Sr3BiP (Pm-3m) / r2SCAN+rVV10 / mean atoms-in-molecules (AIM) charge on Sr 1.39 e / mean atoms-in-molecules (AIM) charge on Bi -2.06 e / mean atoms-in-molecules (AIM) charge on P -2.12 e
CoNi4Cu (No. 123) / DFT (r2SCAN) / imaginary part of the interband dielectric function at 0.5 eV 68 / imaginary part of the interband dielectric function at 0.75 eV 45 / imaginary part of the interband dielectric function at 1 eV 37 / imaginary part of the interband dielectric function at 1.25 eV 30 / imaginary part of the interband dielectric function at 1.5 eV 26 / imaginary part of the interband dielectric function at 2 eV 20
Ba3SrFe2O9 (No. 164) / r2SCAN+U shifted to the HSE06 gap / refractive index at 589 nm (E ⊥ c) 4.24 / index of refraction for c-polarized light (589 nm) 4.27
AgBi2O3F (No. 11) / r2SCAN+rVV10 / V_zz at the Ag nucleus -17.9 ×10²¹ V/m² / Ag quadrupolar asymmetry parameter η_Q 0.04 / V_zz at the F nucleus -2.40 ×10²¹ V/m² / F quadrupolar asymmetry parameter η_Q 0.22
Zr2Mn3Ru (P63/mmc) / DFT (r2SCAN) / nearest-neighbour Mn–Mn distance 2.54 Å / nearest-neighbour Mn–Ru distance 2.61 Å / nearest-neighbour Zr–Ru distance 3.01 Å
Rb6RuF12 (No. 148) / DFT (r2SCAN) / magnetization M 0.21 μB per atom
Y5AsTe5 (No. 12) / r2SCAN+rVV10 / mean atoms-in-molecules (AIM) charge on Y 1.76 e / mean atoms-in-molecules (AIM) charge on As -2.00 e / mean atoms-in-molecules (AIM) charge on Te -1.36 e
AgAuGa4 (No. 123) / DFT (r2SCAN) / volume-specific absorption cross-section σ_abs/V of a small sphere in H₂O (400–700 nm) 7.5 μm²/μm³ / volume-specific absorption cross-section σ_abs/V of a small sphere in H₂O (700–1350 nm) 4.0 μm²/μm³
Ba2Cu2USe5 (C2/m) / r2SCAN+rVV10 / bulk modulus 51 GPa
MnSb2O6 (No. 150) / r2SCAN+U / m_h* (ab plane) 6.6 m_e / c-axis hole effective mass 30 m_e
BiMnSe3 (No. 11) / r2SCAN+rVV10 / size of the Mn NMR quadrupolar coupling C_Q 7.57 MHz / highest NQR transition frequency for Mn 2.01 MHz
La3InGa3 (No. 12) / DFT (r2SCAN) / V_zz at the In nucleus -5.07 ×10²¹ V/m² / In quadrupolar asymmetry parameter η_Q 0.38 / size of the In NMR quadrupolar coupling C_Q 94.6 MHz / highest NQR transition frequency for In 15.6 MHz
ordered Zr0.5Ti0.5In0.5Al0.5 (No. 99) / DFT (r2SCAN) / imaginary part of the interband dielectric function at 0.5 eV 44 / imaginary part of the interband dielectric function at 0.75 eV 38 / imaginary part of the interband dielectric function at 1 eV 32 / imaginary part of the interband dielectric function at 1.25 eV 25 / imaginary part of the interband dielectric function at 1.5 eV 20 / imaginary part of the interband dielectric function at 2 eV 16
MgHf5N6 (No. 12) / DFT (r2SCAN) (remark: metallic, and in good metals electrons carry most of the heat) / electronic part of the thermal conductivity at 300 K derived from the electrical resistivity via the W–F law 33 W/mK / bulk modulus divided by modulus of rigidity 1.45 / longitudinal sound velocity 6.41 km s⁻¹ / transverse wave speed c_T 3.84 km s⁻¹ / v_m 4.25 km s⁻¹ / T_D 563 K / minimum phonon thermal conductivity 1.6 W/mK
Sr2NiIn2Sn4 (No. 139) / DFT (r2SCAN) / spectral width of the indefinite-permittivity range 0.00 eV / average interband ε₂ between 800 and 2500 nm 40
quadruple perovskite SrCu3Fe4O12 (Im-3) / r2SCAN+U / elastic stiffness C11 336 GPa / elastic stiffness C12 130 GPa / elastic stiffness C44 92.9 GPa